Simulation summary

Crystal & System & Functional & Remark & log10 of net reaction events per site per second at 150 °C, disregarding competing reactions & log10 of net reaction events per site per second at 250 °C, disregarding competing reactions & log10 of net reaction events per site per second at 350 °C, disregarding competing reactions \\
\hline
a-SiO2 (4.1 OH/nm²) & reaction [C2H3O2]* + TiCl4 → Cl* + [C2H3O2]TiCl3 at a full inhibitor layer of acetic acid (bound by AcOH + OH* → C2H3O2* + H2O; 3.4 per nm²), less one molecule per cell,, supercell area 1.45 nm², p_gas = 10 Pa & transition-state theory on ωB97M-V//r²SCAN+rVV10 & not checked against measurements; an unconfirmed saddle; one patch of a glass that a learned potential made; the slab has a lower form; with estimated vibrations & -6.1 & -4.9 & -4.1 \\